DFT results

RPBE ΔSCF on r2SCAN+rVV10 geometries gives an O atom (in OH; bonded to H, and to 3 Cu of the surface) of reacted HO2 (split into OH (on Cu) and O (on Cu)) on pristine Cu(111) (surface concentration Γ = 1.14 nm⁻²) (remark: not checked against measurements; other products may be lower) a core-level O 1s binding-energy shift (relative to O bonded to 2 H in gaseous H2O, after adding the adsorbate-free surface's work function) of -4.12 eV.